{"formula": "MgO", "sg": "Fm-3m", "case": "Nb on Mg's site", "xc": "HSE", "emission width at 300 K (hole capture at charge +1) [eV]": 0.77}
{"formula": "beta-Ga2O3", "sg": "C2/m", "case": "interstitial N, net spin 0 μB at charge +3 and 1 μB at charge +2, in a metastable form at charge +3", "xc": "DD-r2SCAN", "remark": "the same atoms are lower as another defect", "mass-weighted displacement ΔQ between the charge states (+3/+2) [amu^½ Å]": 2.93, "largest displacement of an atom between the charge states (+3/+2) [Å]": 0.18}
{"formula": "the gas-phase dissociation YCl3(C2H4)⁺ (in loosely held pieces) → YCl2(C2H4) + Cl⁺", "xc": "ωB97M-V//ωB97X-D3(BJ)", "remark": "not checked against measurements; DFT may falsely share the charge between the ion's pieces", "dissociation energy at 0 K [eV]": 7.82}
{"formula": "anatase-phase TiO2 in which tellurium replaces 1 of the titanium atoms in 16 formula units", "case": "stress-free, space group P-4m2, the ideal anatase cell's axes a ≤ b, single domain at 0 K and fixed strain", "xc": "DFT-LDA", "remark": "the same calculation in r2SCAN+rVV10 missed its lab check; functionals give different space groups; the gap is narrow, which makes responses unsure", "lowest principal static permittivity": 30.4, "middle principal static permittivity": 64.8, "highest principal static permittivity": 64.8}
{"formula": "cubic In2O3", "case": "W(In), C2-symmetric In site, charge +3, no free-carrier scattering, 1e20 defects/cm³", "xc": "r2SCAN + T-matrix and Boltzmann transport", "remark": "this method missed its lab check on dopants that give free carriers; the defect's scattering is probably a little low", "lattice thermal conductivity at 300 K (with only the defect's force-constant change) [W/(m K)]": 11.1}
{"formula": "gaseous SiF3(Me-amd)⁻", "case": "doublet, anion of: (N,N'-dimethylacetamidinato)trifluorosilane", "xc": "ωB97X-D3(BJ)", "remark": "the ion is at best metastable", "smallest F-Si-N angle [degrees]": 93, "largest F-Si-N angle [degrees]": 165, "N-Si-N angle [degrees]": 72}
{"formula": "SnO2 (tetragonal, P42/mnm) with 6.25% W occupancy of the Sn site (1.7×10²¹ cm⁻³)", "case": "periodic array of neutral dopants, at the undoped r2SCAN lattice, no spin-orbit coupling", "xc": "r²SCAN", "remark": "not checked against measurements; one dopant per cell can't show mixed charge states; dopant states pin the Fermi level, so the carrier count is an estimate", "number of free electrons per dopant": 0.53}
{"formula": "second transition state in the aqueous cleavage of the Ge-Ge bond of GeH2(GeH3)-GeH3 (a cluster model of germanium) by HO2⁻ (keeping its O-O bond)", "case": "3 further explicit waters, etchant at 1 mol/L, direct path with no adduct; at this point: H transfer", "xc": "B3LYP-D4/C-PCM", "Ge-Ge distance (bond to the leaving group) [Å]": 4.682, "magnitude of the imaginary frequency [cm-1]": 1264}
{"formula": "gaseous Rh(OAc)3", "xc": "PBE0-D3(BJ)", "Rh-O distance (centre to ligand) [Å]": 2.041, "intrinsic atomic orbital charge on the central Rh [e]": 1.17, "Bader charge on the central Rh [e]": 1.41}
{"formula": "a-Al2O3 (7.2 OH/nm²)", "case": "Cl atom (bonded to Si; Cl-Si 2.18 Å; one of 2 alike) of intact adsorbed SiCl4, coverage 0.90 per nm²", "xc": "PBEsol ΔSCF on r2SCAN+rVV10 geometries", "remark": "its lab check passed, but had no case like this; one small patch, and a learned potential made the glass; the surface is metastable, as it has a lower form; a bond of the surface opens", "core-level Cl 2p3/2 binding energy (from the vacuum level of the adsorbate-free surface, calibrated to one measured line) [eV]": 203.97}
{"formula": "reaction [La(H2PO4)(H2O)8]²⁺ ⇌ [La(HPO4)(H2O)8]⁺ + H⁺ in aqueous solution", "case": "ligand, in any protonation state: phosphate", "xc": "r2SCAN-D4/SMD//B3LYP-D4 with no outer waters and a literature proton hydration energy", "remark": "the same calculation in ωB97M-V/SMD missed its lab check; the method's mean absolute error on like measurements is 4.0 log units", "pKa at 25 °C": 4.6}
{"formula": "the aqueous cleavage of the Si-N bond of Si(NHSiH3)2(OH)-NHSiH3 (a cluster model of silicon nitride) by F⁻", "case": "3 further explicit waters, etchant at 1 mol/L, associative path", "xc": "r2SCAN-D4/SMD//B3LYP-D4", "remark": "this method missed its lab check; in ωB97M-V/SMD it lies below a neighboring minimum, so is no barrier from that side", "Gibbs energy of the second transition state relative to the separated reactants (H transfer, 25 °C) [kJ/mol]": 44.9, "Gibbs energy of the third transition state relative to the separated reactants (Si-N breaks and H transfer, 25 °C) [kJ/mol]": 50.4}